[PET-OMat-S (machine-learned potential)] LiNaSe (P4/nmm, tetragonal): elastic constant C44 = 20.73 GPa, Poisson's ratio (Hill average) = 0.220, longitudinal speed of sound in a polycrystal = 4.332 km/s, transverse speed of sound in a polycrystal = 2.596 km/s, elastic Debye temperature = 313.2 K
[GGA-PBEsol] In4NSbAs2 (Pm): volume = 26 Å³ per atom